Calculated properties

r2SCAN run on TaP (space group P-6m2) finished: ρ(300 K) for 8 nm × 8 nm wire from r2SCAN = 36.7 micro-ohm cm